r²SCAN predicts that the (110) Ti2CN surface [P4/mmm, #123] (4.2 Å film) has a D(E) averaged from about 0.2 eV below to about 0.2 eV above E_F of 0.340 states/eV per atom.
r²SCAN predicts that D022 VAl3 [I4/mmm] has a D(E) averaged from about 0.2 eV below to about 0.2 eV above E_F of 0.214 states/eV per atom and an average Fermi velocity of 2.029 10⁵ m/s.
PW91 gives the (001) Ta2Mo surface [Fmmm, #69] (13.6 Å film) a D(E) averaged from about 0.2 eV below to about 0.2 eV above E_F of 0.988 states/eV per atom.
WC gives a (001) thin film of TiC (about 9 Å thick, with Mo for the outermost Ti) a D(E) averaged from about 0.2 eV below to about 0.2 eV above E_F of 0.541 states/eV per atom.
PBEsol gives the (111) Cu3Au-type MnNi3 surface (4.1 Å film) a D(E) averaged from about 0.2 eV below to about 0.2 eV above E_F of 1.210 states/eV per atom, a degree of spin polarisation around E_F of -59.40 % and a maximum atom-resolved spin moment of 3.655 μB.
PBEsol gives the (100) B19 WIr surface (11.1 Å film) a D(E) averaged from about 0.2 eV below to about 0.2 eV above E_F of 0.730 states/eV per atom.
PBEsol predicts that the (0001) ordered W0.8Mo0.2 surface [R-3m, #166] (9.1 Å film) has a D(E) averaged from about 0.2 eV below to about 0.2 eV above E_F of 0.714 states/eV per atom.
rev-vdW-DF2 gives a sheet of B2CTe [P3m1] (1 layer) (remark: doubtful: differences from other cells or methods may come from unequal k-meshes, smearings or other settings) a D(E) averaged from about 0.2 eV below to about 0.2 eV above E_F of 0.260 states/eV per atom.
WC gives the (11-20) In surface [R-3m, #166] (9.0 Å film) a D(E) averaged from about 0.2 eV below to about 0.2 eV above E_F of 0.474 states/eV per atom.
PBEsol predicts that the (100) surface of HfTiGe2Si2 [C2] (6.5 Å film) (remark: doubtful) has a D(E) averaged from about 0.2 eV below to about 0.2 eV above E_F of 0.579 states/eV per atom.
PBE gives the (001) Sn4Ge3 surface [C2/m, #12] (18.5 Å film) a D(E) averaged from about 0.2 eV below to about 0.2 eV above E_F of 0.492 states/eV per atom.
WC gives the (11-20) TaAl surface [P-6m2, #187] (7.3 Å film) a D(E) averaged from about 0.2 eV below to about 0.2 eV above E_F of 0.672 states/eV per atom.
PBE predicts that the (001) B20 AuBe surface (11.6 Å film) has a D(E) averaged from about 0.2 eV below to about 0.2 eV above E_F of 0.196 states/eV per atom.
vdW-DF-cx gives the (010) ordered W0.5Mo0.5Ge0.5Si1.5 surface [Amm2, #38] (6.8 Å film) a D(E) averaged from about 0.2 eV below to about 0.2 eV above E_F of 0.694 states/eV per atom.
PBE gives a (11-20) film of CrNiTe2 (about 8 Å thick, with S for the outermost Te) (remark: doubtful) a D(E) averaged from about 0.2 eV below to about 0.2 eV above E_F of 0.678 states/eV per atom, a degree of spin polarisation around E_F of 62.18 % and a maximum atom-resolved spin moment of 3.241 μB.
r2SCAN+D4 gives the (11-20) Si3C surface [P3m1, #156] (5.1 Å film) a D(E) averaged from about 0.2 eV below to about 0.2 eV above E_F of 0.424 states/eV per atom.
optB88-vdW predicts that the (001) surface of W5Mo2 [C2/m] (15.8 Å film) has a D(E) averaged from about 0.2 eV below to about 0.2 eV above E_F of 0.690 states/eV per atom.
PW91 predicts that the (110) MoCrAl surface [I4mm, #107] (6.6 Å film) (remark: doubtful) has a D(E) averaged from about 0.2 eV below to about 0.2 eV above E_F of 0.813 states/eV per atom.
PBEsol predicts that the (100) ordered Hf0.5Ti0.5Si surface [Pmn21, #31] (3.7 Å film) has a D(E) averaged from about 0.2 eV below to about 0.2 eV above E_F of 0.719 states/eV per atom.
PBEsol gives Ti3CN2 [Immm, #71] a D(E) averaged from about 0.2 eV below to about 0.2 eV above E_F of 0.353 states/eV per atom.
RPBE predicts that the (010) PdTeSe surface [C2/m, #12] (5.9 Å film) (remark: doubtful) has a D(E) averaged from about 0.2 eV below to about 0.2 eV above E_F of 0.347 states/eV per atom.
PBE gives the (010) ordered Hf0.5Ti0.5N surface [Pmmn, #59] (6.6 Å film) a D(E) averaged from about 0.2 eV below to about 0.2 eV above E_F of 0.390 states/eV per atom.
r2SCAN+rVV10 gives the (111) surface of Al3Ni [Pm-3m] (13.3 Å film) (remark: doubtful) a D(E) averaged from about 0.2 eV below to about 0.2 eV above E_F of 0.354 states/eV per atom.
PBE gives the (10-10) surface of Zr2CN [R-3m] (5.7 Å film) a D(E) averaged from about 0.2 eV below to about 0.2 eV above E_F of 0.618 states/eV per atom.